Within r²SCAN, an O atom (bonded to 2 Ga and 1 Zn; 2.89 Å from the defect) at interstitial H (charge -1; as H on metal; nearest metals Zn at 1.7 Å, Zn at 1.8 Å, In at 2.2 Å, Zn at 2.5 Å and In at 3.2 Å) in amorphous form of InGaZnO4 (remark: not checked against measurements; a learned potential made the glass; usually not the lowest form at this charge; without the cell's charged background, about 0.2 eV higher per unit of positive charge; with the core hole its sign may differ) is found to have an initial-state oxygen 1s core-electron binding energy minus its mean value in the film without defects of 0.14 eV and an initial-state O 1s core-level binding energy shift relative to the same atom in the defect-free structure of 0.04 eV.